| formula | symmetry | case | theory | remark | result |
|---|---|---|---|---|---|
| NbB2 | P6/mmm | Be migration by the vacancy mechanism, on Nb's site, paired with a vacancy of Nb | r2SCAN | not checked against measurements; the ideal crystal is unstable in this method; activation energies built on it missed their lab check | migration barrier (within the (001) plane) 5.28 eV; upper bound on the migration barrier (in all three dimensions) 7.36 eV; top of the highest hop in which the guest moves (above the lowest guest-vacancy pair) 5.28 eV |
| Os | P6₃/mmc | Ag diffusing by the vacancy mechanism, substitutional on the Os site, paired with V_Os | RPBE on r2SCAN geometries | not checked against measurements | migration barrier (within the (001) plane) 2.94 eV; upper bound on the migration barrier (in all three dimensions) 3.12 eV; top of the highest hop in which the guest moves (above the lowest guest-vacancy pair) 1.44 eV; solute-vacancy binding energy (positive if they attract) 0.53 eV |
| RuTi | Pm3̄m | Rh diffusing by the vacancy mechanism, starting from an Rh_Ti–V_Ti pair, whose minimum-energy arrangement puts Rh on the Ru sublattice | PBEsol on r2SCAN geometries | not checked against measurements; an upper bound; activation energies built on it missed their lab check | migration barrier (in all three dimensions) 2.61 eV; top of the highest hop in which the guest moves (above the lowest guest-vacancy pair) 1.06 eV |
| W | Pm3̄n | interstitial Ni diffusion | optB86b-vdW on r2SCAN geometries | not checked against measurements; activation energies built on it missed their lab check | migration barrier (in all three dimensions) 0.59 eV |
| diffusion of the pair of substitutional Cl and a vacancy on Si sites along the coincidence interface of Si-terminated NiSi2(111) with Ti-terminated TiN(111) | - | 7:12 coincidence cell, rotation angle 10.9°, TiN strained by -2.8% and -2.8% | PBEsol | the same calculation in r2SCAN missed its lab check; an idealized interface | migration barrier (along [-101]) 2.30 eV; migration barrier (along [1-21]) 2.30 eV; migration barrier in the easiest direction minus the bulk's 0.70 eV; migration barrier in the easiest direction minus the bulk's, plus the segregation energy -0.19 eV |
| diffusion of the pair of substitutional W and a vacancy on Ti sites along the (011) twin boundary in C54 TiSi2 | - | with a the shortest axis and c the longest | r2SCAN | not checked against measurements | migration barrier (along [100]) 4.70 eV; migration barrier (along [01-1]) 4.53 eV; migration barrier in the easiest direction minus the bulk's -1.07 eV; migration barrier in the easiest direction minus the bulk's, plus the segregation energy -1.46 eV |
| rock-salt ZrN | Fm-3m | Cu migration by the vacancy mechanism, path: the lowest for long-range travel, on Zr's site, paired with a vacancy of Zr | r2SCAN | not checked against measurements | migration barrier 3.09 eV; migration volume (positive if pressure raises the barrier) 2.3 Å³; slope of the migration barrier with tensile biaxial strain in the (001) plane (minimum over orientations) -95 meV/%; slope of the migration barrier with tensile biaxial strain in the (001) plane (maximum over orientations) -34 meV/%; slope of the migration barrier with tensile strain under uniaxial stress along [100] (minimum over orientations) -45 meV/%; slope of the migration barrier with tensile strain under uniaxial stress along [100] (maximum over orientations) 5 meV/% |
| NbC | Fm3̄m | interstitial Ni diffusion | HSE06 on r2SCAN geometries | not checked against measurements; a hybrid on so coarse a k-mesh is unreliable in a metal | migration barrier (in all three dimensions) 2.55 eV |
| diffusion of the interstitial B in bulk L12 Al3Sc | - | - | RPBE | not checked against measurements | migration barrier 1.57 eV |
| TaN | P-6m2 | Mn migration by the vacancy mechanism, on N's site, paired with a vacancy of N | r2SCAN | not checked against measurements; activation energies built on it missed their lab check | migration barrier (within the (001) plane) 4.22 eV; top of the highest hop in which the guest moves (above the lowest guest-vacancy pair) 2.87 eV |
| diffusion of the pair of substitutional Cl and a vacancy on Ni sites in bulk MnP-type NiSi | - | - | PBEsol | not checked against measurements; the defect's lowest form includes an antisite, and might come apart | migration barrier 2.17 eV |
| ZrC | Fm3̄m | interstitial Re diffusion | PBEsol on r2SCAN geometries | not checked against measurements | migration barrier (in all three dimensions) 0.26 eV; solution energy at the highest saddle (against bulk Re) 9.32 eV |
| zinc-blende ZnS | F-43m | Mn migration by the interstitial mechanism, path: the lowest for long-range travel, charge +2 | PBEsol | not checked against measurements | migration barrier 0.80 eV; migration volume (positive if pressure raises the barrier) 2.3 Å³; slope of the migration barrier with tensile biaxial strain in the (001) plane -9 meV/%; slope of the migration barrier with tensile strain under uniaxial stress along [110] (minimum over orientations) -14 meV/%; slope of the migration barrier with tensile strain under uniaxial stress along [110] (maximum over orientations) 5 meV/% |
| V₂N | P3̄1m | Ta diffusing by the vacancy mechanism, on the V sublattice, in a pair with one V vacancy | RPBE on r2SCAN geometries | not checked against measurements; activation energies built on it missed their lab check | migration barrier (within the (001) plane) 2.67 eV; upper bound on the migration barrier (in all three dimensions) 2.84 eV; top of the highest hop in which the guest moves (above the lowest guest-vacancy pair) 2.67 eV |
| MoSi₂ | I4/mmm | vacant Mo site | PBEsol | the same calculation in r2SCAN missed its lab check on diffusion in compounds; a lower path may exist; uses lower magnetic states in which it wasn't relaxed | migration barrier (in the basal plane) 5.58 eV; migration barrier (along c) 7.28 eV |
| diffusion of the interstitial H along the coincidence interface of IrAl(110) with Ta-terminated WC-type TaN(0001) | - | matched at 9:16 surface cells, rotated by 5.9°, TaN strained by -0.4% and -4.2% | r2SCAN | this method missed its lab check; an idealized interface | migration barrier (along [001]) 0.74 eV; migration barrier (along [1-10]) 0.74 eV; migration barrier in the easiest direction minus the bulk's 0.18 eV; migration barrier in the easiest direction minus the bulk's, plus the segregation energy -1.46 eV |
| 3C-GaP | - | interstitial vanadium diffusion, path: the lowest for long-range travel, charge 0 | HSE06 | not checked against measurements | migration barrier 0.81 eV; migration volume (positive if pressure raises the barrier) 8.8 Å³; slope of the migration barrier with tensile biaxial strain in the (001) plane -55 meV/%; slope of the migration barrier with tensile strain under uniaxial stress along [110] (minimum over orientations) -43 meV/%; slope of the migration barrier with tensile strain under uniaxial stress along [110] (maximum over orientations) -11 meV/% |
| diffusion of the interstitial B in bulk RuAl | - | - | RPBE | the same calculation in r2SCAN missed its lab check | migration barrier 1.30 eV |
| Ta5N6 | P63/mcm | Re migration by the interstitial mechanism | PBEsol on r2SCAN geometries | not checked against measurements; a lower path may be missing; may be a little too low, as the path may rely on the cell's periodic images | migration barrier (within the (001) plane) 3.88 eV; upper bound on the migration barrier (in all three dimensions) 5.73 eV; solution energy at the highest saddle (against bulk Re) 8.06 eV |
| zinc blende BAs | - | interstitial K diffusion, path: the lowest for long-range travel, charge +1 | HSE06 | not checked against measurements | migration barrier 1.35 eV; migration volume (positive if pressure raises the barrier) 1.0 Å³; slope of the migration barrier with tensile biaxial strain in the (001) plane (minimum over orientations) -33 meV/%; slope of the migration barrier with tensile biaxial strain in the (001) plane (maximum over orientations) 24 meV/%; slope of the migration barrier with tensile strain under uniaxial stress along [110] (minimum over orientations) -134 meV/%; slope of the migration barrier with tensile strain under uniaxial stress along [110] (maximum over orientations) 101 meV/% |
| diffusion of the interstitial Cu along the Σ13 (320)[001] symmetric tilt grain boundary in rock-salt TiN | - | - | PBEsol | not checked against measurements | migration barrier (along [001]) 2.43 eV |
| diffusion of the interstitial O along the coincidence interface of Al3Sc(111) with Si-terminated 3C-SiC(111) | - | 4:13 coincidence cell, rotation angle 13.9°, SiC strained by 4.1% and 4.1% | PBEsol | the same calculation in r2SCAN missed its lab check; an idealized interface | migration barrier (along [10-1]) 1.55 eV; migration barrier (along [-12-1]) 1.55 eV; migration barrier in the easiest direction minus the bulk's 1.12 eV; migration barrier in the easiest direction minus the bulk's, plus the segregation energy -0.21 eV |
| ZrSi2 | Cmcm | Sb migration by the interstitial mechanism, axes c < a < b | optB86b-vdW on r2SCAN geometries | not checked against measurements | migration barrier (within the (010) plane) 2.19 eV; upper bound on the migration barrier (in all three dimensions) 3.38 eV; solution energy at the highest saddle (against bulk Sb) 6.35 eV |
| Mo₃Si | Pm3̄n | K diffusing by the vacancy mechanism, substitutional on the Mo site, paired with V_Mo | PBEsol on r2SCAN geometries | not checked against measurements; activation energies built on it missed their lab check | migration barrier (along [010]) 4.22 eV; upper bound on the migration barrier (in all three dimensions) 4.65 eV; top of the highest hop in which the guest moves (above the lowest guest-vacancy pair) 4.22 eV |